Compound; Space group; Functional; Result
CdFeSn; P4/nmm; LDA (VWN); theoretical band gap 0.00 eV
Mg6AlGe; P4/mmm; LAK; formation energy 0.00 eV/atom
K2AuH5; I4mm; DFT-PBEsol; electron effective mass 0.77 m_e
CsSnFBr2; P2_1/m; DFT-PBEsol; bulk modulus 15 GPa